DFT (r2SCAN) run on Hf₂CSi (R-3m), 8 GPa finished: density of states N(E) averaged over approximately EF ± 0.2 eV = 0.300 states/eV per atom